Simulation summary

FeVTa2 (space group P4/mmm) by DFT (r2SCAN) -> magnitude of the Ta spin magnetic moment with spin-orbit coupling 0.16 Bohr magnetons, magnitude of the V spin magnetic moment with spin-orbit coupling 0.67 Bohr magnetons, magnitude of the Fe spin magnetic moment with spin-orbit coupling 1.48 Bohr magnetons, net spin moment μ_S from a spin-orbit calculation 0.05 μB per formula unit
CeNa2Br6 (space group R-3) by r2SCAN+rVV10 -> band gap pressure coefficient -61.4 meV/GPa, calculated bandgap volume deformation potential α_V 0.79 eV, calculated hydrostatic deformation potential of the lowest direct gap (dE/d ln V) 0.78 eV, bulk modulus (K) 12.8 GPa
NpSc2CuO8 (space group C2/m) by r2SCAN+U (remark: Its Cu is formally divalent, but has no moment here. Opposed spins weren't tried, and may lie lower and have a far wider gap, so this state and its values may be false) -> E_above_hull 119 meV per atom, density 5.86 g/cm³, spin-orbit-corrected formation energy per atom -2.749 eV atom⁻¹
YSbS3 (space group P2_1/m) by r2SCAN+rVV10 shifted to the HSE06 gap -> 589 nm refractive index for polarization 23° off the c-axis 3.14, n (λ = 589 nm, E at 19° to a) 3.59, refractive index at 589 nm for light polarized along b 3.60